First-principles data

Crystal & System & Functional & EA [eV] \\
\hline
MoTe$_{2}$ (molybdenum ditelluride) & 2D slab, +1% biaxial strain in its plane & LDA & 4.04 \\